We ran ωB97X-D3(BJ) on the gas-phase ligand exchange Nb(CH3)3Cl2 + Si2H6 → NbH(CH3)3Cl + SiH3SiH2Cl and found that its first reactant's reacting Nb–Cl bond length is 2.32 Å, its Mayer bond index for the Nb-Cl bond that reacts in the first reactant is 1.15, its Hirshfeld partial charge on the Nb atom of the first reactant is 0.79 e, its second reactant's reacting Si–H bond length is 1.49 Å, its Si–H Mayer bond order in the second reactant (reacting bond) is 0.95 and its Hirshfeld charge of the reacting Si atom in the second reactant is 0.2 e. We ran ωB97X-D3(BJ) on the gas-phase ligand-exchange reaction NbCl$_5$ + BH$_3$ → NbHCl$_4$ + BH$_2$Cl and found that its first reactant's reacting Nb–Cl bond length is 2.30 Å, its Mayer bond index for the Nb-Cl bond that reacts in the first reactant is 1.13, its Hirshfeld partial charge on the Nb atom of the first reactant is 0.74 e, its second reactant's reacting B–H bond length is 1.20 Å, its B–H Mayer bond order in the second reactant (reacting bond) is 0.98 and its Hirshfeld charge on B in the second reactant is 0.18 e. We ran ωB97X-D3(BJ) on the gas-phase Nb(CH$_3$)$_3$Cl$_2$···AlH$_3$ adduct formed prior to ligand exchange to NbH(CH$_3$)$_3$Cl and AlH$_2$Cl (spin singlet) and found that its Nb–Cl distance (bond broken in the reaction) is 2.31 Å, its bond order (Mayer) of the Nb–Cl bond broken on going from reactants to products is 1.12, its Al–H distance (bond broken in the reaction) is 1.69 Å, its bond order (Mayer) of the Al–H bond broken on going from reactants to products is 0.43, its r(Nb–H) for the bond made in the reaction is 1.87 Å and its Mayer bond order of the Nb–H bond formed in the reaction is 0.49. When the Nb(CH$_3$)$_3$Cl···SiH$_3$Cl product complex formed by gas-phase abstraction from Nb(CH$_3$)$_3$Cl$_2$ by SiH$_3$ (multiplicity: doublet) is calculated with ωB97X-D3(BJ), the Nb–Cl distance (bond broken in the reaction) is 2.65 Å, the bond order (Mayer) of the Nb–Cl bond broken on going from reactants to products is 0.39, the r(Si–Cl) for the bond made in the reaction is 2.13 Å and the Mayer bond order of the Si–Cl bond formed in the reaction is 0.91. We ran ωB97X-D3(BJ) on the gas-phase protolysis NbCl5 + N2H4 → Nb(NH2NH)Cl4 + HCl and found that its first reactant's reacting Nb–Cl bond length is 2.30 Å, its Mayer bond index for the Nb-Cl bond that reacts in the first reactant is 1.13, its Hirshfeld partial charge on the Nb atom of the first reactant is 0.74 e, its second reactant's reacting H–N bond length is 1.02 Å and its H–N Mayer bond order in the second reactant (reacting bond) is 0.99. When the ligand-exchange pathway from NbBr5 + AlCl3 to NbBr4Cl + AlBrCl2 in the gas phase is calculated with ωB97X-D3(BJ), the Nb–Cl internuclear separation for the new bond in the first-listed product is 2.30 Å, the Mayer bond order (MBO) of the newly formed Nb–Cl bond in the first product is 1.14, the Hirshfeld stockholder charge on the first product's niobium atom is 0.63 e, the Al–Br internuclear separation for the new bond in the second-listed product is 2.22 Å, the Mayer bond index for the Al-Br bond formed in the second product is 1.27 and the net charge on Al in the second product from Hirshfeld population analysis is 0.51 e. When the gas-phase ligand exchange NbF5 + SiCl4 → NbClF4 + SiCl3F is calculated with ωB97X-D3(BJ), the Nb–Cl internuclear separation for the new bond in the first-listed product is 2.25 Å, the Mayer bond order (MBO) of the newly formed Nb–Cl bond in the first product is 1.12, the Hirshfeld stockholder charge on the first product's niobium atom is 1.06 e, the Si–F internuclear separation for the new bond in the second-listed product is 1.58 Å, the Mayer bond index for the Si-F bond formed in the second product is 1.18 and the net charge on Si in the second product from Hirshfeld population analysis is 0.42 e. When the bimolecular gas-phase insertion step SiF$_2$ + NbCl$_5$ → Nb(SiClF$_2$)Cl$_4$ is calculated with ωB97X-D3(BJ), the distance in the product between the formerly bonded Nb and Cl atoms is 3.47 Å, the BO_Mayer(Nb–Cl) of the broken bond in the product is 0.10, the interatomic distance R(Nb-Si) of the newly created bond in the product is 2.57 Å, the MBO of the newly formed Nb–Si bond in the product is 0.93, the interatomic distance R(Si-Cl) of the newly created bond in the product is 2.04 Å and the MBO of the newly formed Si–Cl bond in the product is 1.18. When the bimolecular gas-phase insertion step SiH$_2$ + NbCl$_5$ → Nb(SiH$_2$Cl)Cl$_4$ is calculated with ωB97X-D3(BJ), the distance in the product between the formerly bonded Nb and Cl atoms is 2.86 Å, the BO_Mayer(Nb–Cl) of the broken bond in the product is 0.32, the interatomic distance R(Nb-Si) of the newly created bond in the product is 2.54 Å, the MBO of the newly formed Nb–Si bond in the product is 0.92, the interatomic distance R(Si-Cl) of the newly created bond in the product is 2.09 Å and the MBO of the newly formed Si–Cl bond in the product is 0.97. We ran ωB97X-D3(BJ) on the gas-phase silylation NbCl5 + Si2H6 → Nb(SiH3)Cl4 + SiH3Cl and found that its first reactant's reacting Nb–Cl bond length is 2.30 Å, its Mayer bond index for the Nb-Cl bond that reacts in the first reactant is 1.13, its Hirshfeld partial charge on the Nb atom of the first reactant is 0.74 e, its bond length r(Si–Si) for the reacting bond of reactant 2 is 2.33 Å, its MBO of the reacting Si–Si bond in reactant 2 is 0.95 and its Hirshfeld charge of the reacting Si atom in the second reactant is 0.2 e.